Calculated properties

With DFT-r2SCAN, we obtain for interstitial C segregated to the tetragonal WSi2(110)/TiN(111) interface with Ti termination of the TiN (areal solute density 1/0.71 nm⁻², commensurate 4:9 surface cells, θ = 0.2°, ε(TiN) = 1.2%, 0.4%) (remark: not checked against measurements; an idealized interface, with no sites tried inside the TiN; the conductor would break within itself first) a free-surface segregation energy from an interstitial site in bulk WSi2 (negative if bound) (solute on the TiN fracture surface) of -4.84 eV.
Calculations on antipolar orthorhombic (Pbca) HfO2 with uncompensated vacancies on 1.56% of the O sites (clamped to the polar phase's (001) plane at +2% biaxial strain, in its own lowest orientation, Hf32O63 cell) with HSE06 on r²SCAN+rVV10 geometries (remark: not checked against measurements) yield an energy relative to the polar Pca21 film of -14.3 meV per formula unit.